[r2SCAN] amorphous In-Ga mixed oxide with a molar In-to-Ga ratio of 1:1, O atom (bonded to 2 In and 1 Ga; to 3 In and 1 Ga without the defect; 3.85 Å from the defect) at interstitial H (charge -1; as H on metal; nearest metals Ga at 1.6 Å, In at 2.0 Å, Ga at 2.7 Å, In at 2.7 Å and Ga at 3.3 Å) (remark: not checked against measurements; a learned potential made the glass; usually not the lowest form at this charge; without the cell's charged background, about 0.2 eV higher per unit of positive charge; with the core hole its sign may differ): O 1s binding energy shift without final-state effects, relative to the O average in the defect-free film = -0.51 eV, change in the atom's initial-state O 1s binding energy on introducing the defect = -0.14 eV
[r2SCAN] amorphous In-Ga-Zn oxide (In:Ga:Zn = 1:3:2), O atom (bonded to 1 In, 1 Ga and 2 Zn; 3.07 Å from the defect) at an O vacancy (charge +2; the missing O was bonded to 1 In, 1 Ga and 2 Zn; nearest metals Ga at 2.0 Å, Zn at 2.1 Å, Zn at 2.5 Å, In at 2.7 Å and Ga at 3.5 Å) (remark: not checked against measurements; a learned potential made the glass; includes a lasting rearrangement of the glass; without the cell's charged background, about 0.2 eV higher per unit of positive charge; with the core hole its sign may differ): O 1s binding energy shift without final-state effects, relative to the O average in the defect-free film = 0.00 eV, change in the atom's initial-state O 1s binding energy on introducing the defect = 0.18 eV
[r2SCAN] a-InGaZnO4 cooled at a rate of 3 × 10¹² K/s, O atom (bonded to 2 In and 1 Ga; 3.77 Å from the defect) at an O vacancy with one H 4.4 Å away (charge +1; as H on metal; the missing O was bonded to 2 Ga and 1 Zn; the metals nearest to the vacant site are Ga at 1.8 Å, Ga at 2.0 Å, Zn at 2.7 Å, Zn at 2.9 Å and Zn at 3.2 Å) (remark: not checked against measurements; a learned potential made the glass; without the cell's charged background, about 0.2 eV higher per unit of positive charge; with the core hole its sign may differ): O 1s binding energy shift without final-state effects, relative to the O average in the defect-free film = -0.14 eV, change in the atom's initial-state O 1s binding energy on introducing the defect = 0.06 eV
[r2SCAN] amorphous In-Ga oxide (In:Ga = 1:2), O atom (bonded to 1 In and 2 Ga; 3.17 Å from the defect) at an O vacancy (charge 0; the missing O was bonded to 3 Ga; nearest metals Ga at 1.5 Å, In at 2.2 Å, Ga at 2.8 Å, Ga at 2.9 Å and Ga at 3.4 Å) (remark: not checked against measurements; a learned potential made the glass; with the core hole its sign may differ): O 1s binding energy shift without final-state effects, relative to the O average in the defect-free film = -0.27 eV, change in the atom's initial-state O 1s binding energy on introducing the defect = -0.42 eV
[r2SCAN] amorphous In-Ga mixed oxide with a molar In-to-Ga ratio of 1:5, O atom (bonded to 3 Ga; 2.73 Å from the defect) at an O vacancy holding two H (charge 0; as two H on metals; the missing O was bonded to 3 Ga; nearest metals Ga at 2.0 Å, Ga at 2.1 Å, Ga at 2.5 Å, Ga at 3.4 Å and In at 3.5 Å) (remark: not checked against measurements; a learned potential made the glass; with the core hole its sign may differ): O 1s binding energy shift without final-state effects, relative to the O average in the defect-free film = -0.59 eV, change in the atom's initial-state O 1s binding energy on introducing the defect = -0.04 eV
[r2SCAN] amorphous In-Ga-Zn-O (In:Ga:Zn = 1:4:1), O atom (bonded to 3 Ga; 3.10 Å from the defect) (the lower in shift of 2 such) at interstitial H (charge -1; as H on metal; nearest metals Ga at 1.7 Å, Ga at 1.8 Å, Ga at 2.6 Å, Zn at 2.7 Å and In at 3.1 Å) (remark: not checked against measurements; a learned potential made the glass; usually not the lowest form at this charge; without the cell's charged background, about 0.2 eV higher per unit of positive charge; with the core hole its sign may differ): O 1s binding energy shift without final-state effects, relative to the O average in the defect-free film = 0.18 eV, change in the atom's initial-state O 1s binding energy on introducing the defect = -0.04 eV
[r2SCAN] amorphous Ga2O3, O atom (bonded to 3 Ga; 2.91 Å from the defect) at interstitial H (charge -1; as H on metal; nearest metals Ga at 1.5 Å, Ga at 2.2 Å, Ga at 2.7 Å, Ga at 2.8 Å and Ga at 2.9 Å) (remark: not checked against measurements; a learned potential made the glass; usually not the lowest form at this charge; without the cell's charged background, about 0.2 eV higher per unit of positive charge; with the core hole its sign may differ): O 1s binding energy shift without final-state effects, relative to the O average in the defect-free film = 0.07 eV, change in the atom's initial-state O 1s binding energy on introducing the defect = 0.31 eV
[r2SCAN] amorphous In-Zn mixed oxide with a molar In-to-Zn ratio of 2:1, O atom (bonded to 2 In and 1 Zn; 1.67 Å from the defect) at interstitial H (charge -1; as a hydroxyl; nearest metals Zn at 2.5 Å, Zn at 2.6 Å, In at 2.7 Å, In at 2.8 Å and In at 2.9 Å) (remark: not checked against measurements; a learned potential made the glass; metals trap two of the electrons, and in HSE06 such forms are almost never as stable as charge +1; includes a lasting rearrangement of the glass; without the cell's charged background, about 0.2 eV higher per unit of positive charge; with the core hole its sign may differ): O 1s binding energy shift without final-state effects, relative to the O average in the defect-free film = 0.13 eV, change in the atom's initial-state O 1s binding energy on introducing the defect = 0.35 eV
[r2SCAN] amorphous In-Ga-Zn-O (In:Ga:Zn = 1:3:6), O atom (neighbours Ga at 1.88 Å (which has 5 O), Zn at 1.88 Å (4 O), Zn at 1.92 Å (4 O); 3.15 Å from the defect) at interstitial H (charge -1; as H on metal; nearest metals Zn at 1.6 Å, Zn at 1.9 Å, Zn at 2.7 Å, Ga at 2.9 Å and Zn at 3.3 Å) (remark: not checked against measurements; a learned potential made the glass; usually not the lowest form at this charge; includes a lasting rearrangement of the glass; without the cell's charged background, about 0.2 eV higher per unit of positive charge; with the core hole its sign may differ): O 1s binding energy shift without final-state effects, relative to the O average in the defect-free film = -0.44 eV, change in the atom's initial-state O 1s binding energy on introducing the defect = -0.73 eV
[r2SCAN] amorphous In-Ga-Zn-O (In:Ga:Zn = 1:1:4), O atom (neighbours Zn at 1.93 Å (which has 3 O), Zn at 1.96 Å (4 O), Zn at 1.97 Å (4 O), Zn at 2.13 Å (5 O); 2.8 Å from the defect) at an O vacancy holding two H (charge 0; as two H on metals; the missing O was bonded to 1 In, 1 Ga and 2 Zn; nearest metals Ga at 1.8 Å, Zn at 2.1 Å, In at 2.4 Å, Zn at 2.6 Å and Ga at 3.3 Å) (remark: not checked against measurements; a learned potential made the glass; with the core hole its sign may differ): O 1s binding energy shift without final-state effects, relative to the O average in the defect-free film = 0.15 eV, change in the atom's initial-state O 1s binding energy on introducing the defect = 0.20 eV
[r2SCAN] amorphous In-Ga-Zn-O (In:Ga:Zn = 2:3:1), O atom (bonded to 1 In and 2 Ga; 3.29 Å from the defect) at interstitial H (charge -1; as H on metal; nearest metals Ga at 1.7 Å, In at 2.2 Å, Ga at 2.8 Å, Zn at 2.9 Å and In at 3.0 Å) (remark: not checked against measurements; a learned potential made the glass; usually not the lowest form at this charge; includes a lasting rearrangement of the glass; without the cell's charged background, about 0.2 eV higher per unit of positive charge; with the core hole its sign may differ): O 1s binding energy shift without final-state effects, relative to the O average in the defect-free film = -0.43 eV, change in the atom's initial-state O 1s binding energy on introducing the defect = -0.08 eV
[r2SCAN] amorphous In-Zn mixed oxide with a molar In-to-Zn ratio of 1:1, O atom (bonded to 4 In; 3.93 Å from the defect) at interstitial H (charge +1; as a hydroxyl; nearest metals Zn at 2.2 Å, In at 2.6 Å, In at 2.7 Å, In at 2.7 Å and In at 2.9 Å) (remark: not checked against measurements; a learned potential made the glass; without the cell's charged background, about 0.2 eV higher per unit of positive charge; with the core hole its sign may differ): O 1s binding energy shift without final-state effects, relative to the O average in the defect-free film = 0.00 eV, change in the atom's initial-state O 1s binding energy on introducing the defect = -0.09 eV